Simulation summary

Mg6Rh2Pt in P-3m1, Cu substituting for Rh, 1 in 8 by r2SCAN+rVV10 => density of states within about 0.4 eV of the Fermi level 0.341 states/eV per atom
V4AuSiC2 in P-6m2, (11-20) surface, 4.4 Å film by vdW-DF-C09 (remark: doubtful: it includes the strain energy of another functional's geometry) => surface energy 3.10 J/m²
Al₆CoCu₂Ni₃ in Amm2 by BLYP => density of states within about 0.4 eV of the Fermi level 0.383 states/eV per atom
CuOY₃(100) slab in Cmcm, 5.3 Å thin film by r2SCAN+D3(BJ)-ATM (remark: doubtful: it includes the strain energy of another functional's geometry) => surface energy 1.40 J/m²
AgAuInY in F4̄3m by DFT-PBEsol => density of states within about 0.2 eV of the Fermi level 0.364 states/eV per atom, mean Fermi velocity 7.479 10⁵ m/s, shear modulus (Hill average) 27.83 GPa, Young's modulus (Hill average) 76.33 GPa, elastic constant C11 116.7 GPa, elastic constant C12 90.14 GPa
Fe₄RuV₅ in P4/mmm by DFT-PBEsol (remark: without LO-TO splitting) => top optical phonon 306 cm⁻¹
Li2WO4-IV in C2/c, (100) surface, 9.8 Å film by r2SCAN+D3(BJ) => ionization potential 5.93 eV
Au₅LaY₄, (110) thin film, about 10 Å thick, with copper in place of the outermost gold by DFT-r2SCAN => work function 3.11 eV
Au₄CaSc in P4/mmm by DFT-r2SCAN => density of states within about 0.4 eV of the Fermi level 0.426 states/eV per atom
AlSr₆Zn₅ in P2/m by DFT-r2SCAN => lattice constant a 5.483 Å, lattice constant b 7.872 Å, lattice constant c 8.675 Å
CaP₂Ru₂ in I4/mmm, neutral point defect Cᵢ, simulation box of 25 atoms by DFT-HSE06 => density of states within about 0.4 eV of the Fermi level 0.258 states/eV per atom
Al₂Ni₂Sc in P4/nmm, point defect Lu(Sc), on 1 of 8 sublattice sites by MS-B86bl => density of states within about 0.4 eV of the Fermi level 0.633 states/eV per atom
CoSc₃Zn₂(110) slab in P4/mmm, 9.0 Å thin film by HISS => net moment 0.09 μB per atom
AlAsC₂Mn₄ in P6̄m2 by MACE-MPA-0 (machine-learned potential) => energy of formation -0.15 eV per atom
NbSSe₃W in Pmn2₁, freestanding sheet, thickness 1 layer by DFT-r2SCAN (remark: doubtful) => work function 5.63 eV
Ba5Pt2In in Fmmm, Cd substituting for In, 1 in 4 by DFT-HSE06 => density of states within about 0.4 eV of the Fermi level 0.633 states/eV per atom
AgAl₃Co in P3m1, point defect Fe(Al) (9-fold site), on 1 of 27 sublattice sites by DFT-PBEsol => density of states within about 0.4 eV of the Fermi level 0.344 states/eV per atom, spin polarisation near the Fermi level -7.34 %, net spin moment of the cell 3.703 μB, largest spin moment on one atom 2.797 μB
F₂O₆P₂Zr in P3̄m1 by DFT-r2SCAN (remark: doubtful) => hole mass (harmonic mean over directions) 2.250 m_e
CsCl-type AlOs(110) slab, 10.6 Å thin film by DFT-r2SCAN => mean distance to the nearest neighbour 2.582 Å, distance between the film's outermost nuclei 8.552 Å, shortest distance between two atoms 2.570 Å
In₃O₂Sc₉ in P3̄m1, point defect Br(O), on 1 of 4 sublattice sites by DFT-PBEsol => substitution energy 5.81 eV
As₄CaPd₆ in P6̄m2, neutral point defect V(Pd) (11-fold site), vs. pure elements, 33 atoms/cell by TM (remark: doubtful: it includes the strain energy of another functional's geometry) => defect formation energy 1.27 eV
O₁₂ReSc₆(112̄0) slab in R3̄, 9.2 Å thin film by HISS => ionization potential 4.48 eV
O₆PtSr₃Zn in R3̄c, point defect Cd(Zn), on 1 of 4 sublattice sites by DFT-r2SCAN => lattice constant a 9.613 Å, lattice constant c 11.36 Å, mean distance from the doped site to its 6 nearest neighbours 2.319 Å, change in volume per atom 1.240 %
ordered MoSi₀.₅Ge₁.₅ in Cm, neutral point defect V(Si), vs. pure elements, 36 atoms/cell by PET-MAD-S 1.6 (machine-learned potential) => defect formation energy 1.57 eV